Calculated properties

With r2SCAN+rVV10, we obtain for In6Te2Se7 (Cm) a mass per unit volume of 5.74 g/cm^3, a signed distance to the hull of all other phases (positive above) of 9 meV/atom and an E_coh of 3.26 eV per atom.

Calculations on phase III KNO3 with DFT (r2SCAN) yield a mass per unit volume of 2.22 g/cm^3, a signed distance to the hull of all other phases (positive above) of -142 meV/atom and an E_coh of 3.89 eV per atom. In the lab, KNO3 (Pnma) shows a density of 2.1 g/cm³ (298 K) and a cohesive energy of 1804.1 kJ/mol, or 3.7396 eV per atom (enthalpy of atomisation at 298 K).

Calculations on PtAlSi (F-43m) with DFT (r2SCAN) yield a mass per unit volume of 8.52 g/cm^3, a signed distance to the hull of all other phases (positive above) of -30 meV/atom, an E_coh of 5.44 eV per atom and a density of states at the Fermi energy of 0.30 per eV per atom.

With DFT (r2SCAN), we obtain for Lu2RhSn6 (Cmmm) a mass per unit volume of 8.99 g/cm^3, a signed distance to the hull of all other phases (positive above) of 33 meV/atom, an E_coh of 4.21 eV per atom and a density of states at the Fermi energy of 0.40 per eV per atom.

Calculations on AgLuTe2 (P-4n2) with DFT (r2SCAN) yield a mass per unit volume of 7.60 g/cm^3 and an E_coh of 3.90 eV per atom. As measured, AgLuTe2 (trigonal, CuScS2 type, P3m1) has a density of 8.06 g/cm³ (X-ray).

Calculations on orthorhombic perovskite ErRhO3 with DFT (r2SCAN) yield a mass per unit volume of 9.48 g/cm^3 and a signed distance to the hull of all other phases (positive above) of -49 meV/atom.

Calculations on LiHo(CO3)2 (R-3) with DFT (r2SCAN) yield a mass per unit volume of 4.60 g/cm^3 and a signed distance to the hull of all other phases (positive above) of 17 meV/atom.

With DFT (r2SCAN), we obtain for SrZnPH (P3m1) a mass per unit volume of 4.41 g/cm^3, a signed distance to the hull of all other phases (positive above) of -76 meV/atom and an E_coh of 3.09 eV per atom.

Calculations on NaSrSb (Pnma) with r2SCAN+rVV10 yield a mass per unit volume of 4.08 g/cm^3, a signed distance to the hull of all other phases (positive above) of 7 meV/atom and an E_coh of 2.98 eV per atom.

With DFT (r2SCAN), we obtain for Nb2Sn (I4/mmm) a mass per unit volume of 8.80 g/cm^3, an E_coh of 5.53 eV per atom and a density of states at the Fermi energy of 0.418 per eV per atom.

With r2SCAN+rVV10, we obtain for CaBiS2I (C2/m) a mass per unit volume of 5.09 g/cm^3, a signed distance to the hull of all other phases (positive above) of 20 meV/atom and an E_coh of 3.75 eV per atom.

Calculations on Ca4YO(BO3)3 (Cm) with DFT (r2SCAN) yield a mass per unit volume of 3.29 g/cm^3, a signed distance to the hull of all other phases (positive above) of 2 meV/atom and an E_coh of 6.54 eV per atom. Measurements on Ca4YO(BO3)3 (Cm) find a density of 3.31 g/cm³ (single crystal).

Calculations on RbBiTi2O6 (R3m) with DFT (r2SCAN) yield a mass per unit volume of 6.27 g/cm^3, a signed distance to the hull of all other phases (positive above) of 61 meV/atom and an E_coh of 5.53 eV per atom.

With DFT (r2SCAN), we obtain for La4Pt2Au (C2/c) a mass per unit volume of 9.47 g/cm^3, a signed distance to the hull of all other phases (positive above) of 23 meV/atom, an E_coh of 5.35 eV per atom and a density of states at the Fermi energy of 1.07 per eV per atom.

With DFT (r2SCAN), we obtain for SbCl3 (P63/m) a mass per unit volume of 3.21 g/cm^3, a signed distance to the hull of all other phases (positive above) of 143 meV/atom and an E_coh of 2.51 eV per atom. Experiment gives SbCl3 (Pnma) a density of 3.14 g/cm³ (288 to 298 K) and a cohesive energy of 2.61 eV per atom (heats of formation).

With r2SCAN+rVV10, we obtain for CsCrCl3 (Pm-3m) a mass per unit volume of 3.86 g/cm^3, an E_coh of 3.58 eV per atom and a density of states at the Fermi energy of 0.179 per eV per atom.

Calculations on CsSnF3 (R3m) with DFT (r2SCAN) yield a mass per unit volume of 4.49 g/cm^3 and an E_coh of 3.97 eV per atom.

Calculations on CsK4SbTe (P4/mmm) with r2SCAN+rVV10 yield a mass per unit volume of 3.07 g/cm^3, a signed distance to the hull of all other phases (positive above) of 17 meV/atom and an E_coh of 2.24 eV per atom.

With DFT (PBE), we obtain for WGa2Ge (P4_2/mnm) a mass per unit volume of 8.30 g/cm^3, a signed distance to the hull of all other phases (positive above) of 101 meV/atom, an E_coh of 4.29 eV per atom and a density of states at the Fermi energy of 0.32 per eV per atom.

With DFT (PBE), we obtain for MgHg2 (I4/mmm) a mass per unit volume of 10.34 g/cm^3, a signed distance to the hull of all other phases (positive above) of 14 meV/atom, an E_coh of 0.75 eV per atom and a density of states at the Fermi energy of 0.28 per eV per atom.

Calculations on TaPt5Si (P4/mmm) with DFT (r2SCAN) yield a mass per unit volume of 18.09 g/cm^3, a signed distance to the hull of all other phases (positive above) of 29 meV/atom, an E_coh of 6.60 eV per atom and a density of states at the Fermi energy of 0.61 per eV per atom.

Calculations on LuOCl (P4/nmm) with optB86b-vdW yield a mass per unit volume of 7.87 g/cm^3 and a signed distance to the hull of all other phases (positive above) of 49 meV/atom.

With DFT (r2SCAN), we obtain for LiAgTe (Pnma) a mass per unit volume of 5.92 g/cm^3.

With DFT (r2SCAN), we obtain for ordered Na0.5Li0.5NO3 (Pc) a mass per unit volume of 2.34 g/cm^3 and a signed distance to the hull of all other phases (positive above) of 12 meV/atom.